Computed values

According to rev-vdW-DF2, Ga(CH3)3 adsorbed on the clean TiC(100) surface (molecular adsorption, coverage 0.82 nm⁻²) (remark: at best metastable, as a reacted form is lower in r2SCAN+rVV10) has a shortest bond from adsorbate Ga to surface C of 2.15 Å.